Simulation summary

When Cs2AuSbCl6 in No. 123 (at 3 GPa) is calculated with GGA-PBEsol, the lattice constant a is 5.130 Å, the lattice constant c is 10.49 Å, the density is 4.796 g/cm³, the mean distance to the nearest neighbour is 2.748 Å, the shortest distance from Cl to its first shell of neighbours is 2.565 Å and the longest distance from Cl to its first shell of neighbours is 2.666 Å.
When Hf3Sb2S3 in P-62m is calculated with MACE-MPA-0 (machine-learned potential), the bulk modulus is 73 GPa.
When W4Se7Te in Pm (+0.8% biaxial strain in the (001) plane) is calculated with PET-OMat-S+D3(BJ) (machine-learned potential), the volume is 20.9 Å³/atom.
When MoReSe4 in No. 187 is calculated with SCAN, the density of states within about 0.2 eV of the Fermi level is 0.508 states/eV per atom.
When SnGeN2 in P21/c is calculated with LAK (remark: doubtful), the mean electron effective mass is 0.52 m_e.
We ran HSE06@PBE on beta-Si3N4 in No. 176 (uniaxial strain ∥ [1-100]: +3.6%, transverse dimensions constant) and found that its calculated band gap is 5.67 eV. When unstrained Si3N4 (amorphous) is measured, the band gap is 5.0 eV (approximate value).
We ran SCAN on NiAs-type ScTe in No. 194 (+2% biaxial strain parallel to (0001)) and found that its calculated band gap is 0.00 eV.
When InGa2AlO6 in R3 (+1.5% uniaxial strain along [0001], other dimensions held) is calculated with GGA-PBEsol (remark: doubtful), the hole mass (harmonic mean over directions) is 1.436 m_e.
When MgGeP2 in Pna21 is calculated with HSE06@PBE, the calculated band gap is 2.10 eV. In experiments on MgGeP2 (sphalerite, F-43m), the band gap is 2.0 eV.
When ordered Sn0.5Si0.5C in No. 160 is calculated with BLYP, the mean electron effective mass is 0.33 m_e.
When BiRuO3 in No. 161 (-3.6% biaxial strain parallel to (0001)) is calculated with GGA-PBE, the density of states within about 0.2 eV of the Fermi level is 0.792 states/eV per atom, the energy relative to the unstrained cell is 21.21 meV/atom and the mean in-plane stress, positive in tension is -5.505 GPa.
We ran revTPSS on a two-dimensional crystal of ordered W0.75Mo0.25S1.75Te0.25 (+1.2% equibiaxial in-plane strain) (remark: doubtful) and found that its ionization energy is 5.24 eV.
We ran rSCAN on thortveitite-type Zn2V2O7 and found that its calculated band gap is 2.30 eV.
When LiAg2Cl6 in No. 150 is calculated with PBE+D3(BJ), the density of states within about 0.2 eV of the Fermi level is 0.538 states/eV per atom.
We ran GGA-PBEsol on NiAuCu2In2 in No. 156 and found that its calculated band gap is 0.00 eV.
We ran GGA-PBEsol on Mn2NiAuSb2 in No. 160 (at 6 GPa) and found that its change in volume is -4.921 %.
We ran rev-vdW-DF2 on PtSnWSe6 in No. 156 (at 2 GPa) and found that its volume is 21.8 Å³/atom.
When KMgSb in No. 129 (under biaxial strain of -4.5% in the (110) plane, other dimensions fixed) is calculated with r²SCAN+D4, the calculated smallest direct gap is 1.703 eV.
We ran GGA-PBEsol on GaSb in No. 119 (-2.25% [110] uniaxial strain) and found that its density of states within about 0.2 eV of the Fermi level is 0.393 states/eV per atom, its mean Fermi velocity is 12.01 10⁵ m/s and its uniaxial stress, positive in tension is -2.552 GPa.
When Fe2CoPd in No. 123 (using the Fe2CoNi cell parameters) is calculated with DFT-LDA (remark: doubtful), the spin polarisation near the Fermi level is -0.97 %.
We ran PBE+D3(BJ) on AgGaSSe in P3m1 and found that its formation energy is -0.10 eV/atom.
We ran GGA-PBE on YAlN2 in No. 160 and found that its lattice constant a is 3.411 Å, its lattice constant c is 17.17 Å, its density is 4.142 g/cm³ and its mean distance to the nearest neighbour is 2.002 Å.
We ran PBE0 on half-Heusler LuNiSb in No. 216 and found that its calculated band gap is 1.05 eV.
When AgTlI2 in No. 140 (-1% biaxial strain parallel to (001)) is calculated with HSE06@PBE, the calculated smallest direct gap is 1.873 eV.
We ran GGA-PBE on trirutile Cr2WO6 (without spin polarization) (remark: doubtful: it includes the strain energy of another functional's geometry) and found that its energy relative to the ferromagnetic start is 1003 meV per Cr atom.
When Pb2V2O7 in No. 74 is calculated with r²SCAN, the net magnetic moment is 0.00 μB/atom.
When HfV2O6 in P-3m1 is calculated with r²SCAN, the net magnetic moment is 0.22 μB/atom.
We ran GGA-PBE on MnFe2Si in R-3m (+0.75% biaxial strain in the (11-20) plane) (remark: doubtful) and found that its density of states within about 0.4 eV of the Fermi level is 0.742 states/eV per atom, its largest spin moment on one atom is 2.570 μB, its energy relative to the unstrained cell is 1.652 meV/atom and its mean in-plane stress, positive in tension is 3.308 GPa.
When Sn6SiC5 in Cm is calculated with r²SCAN, the volume is 18.6 Å³/atom.
When Ga4SeS3 in Pm is calculated with GGA-PBEsol (remark: without LO-TO splitting), the highest zone-center phonon frequency is 378 cm-1.
We ran GW (G₀W₀@LDA) on wurtzite CdSe in P63mc (+1% uniaxial strain along [0001]) and found that its calculated band gap is 1.01 eV. Measurements on unstrained CdSe (P63mc) find a band gap of 1.7 eV (bulk).
We ran PBE+U on BiPFe2O6 in No. 160 (ferromagnetic) and found that its largest spin moment on one atom is 4.237 μB.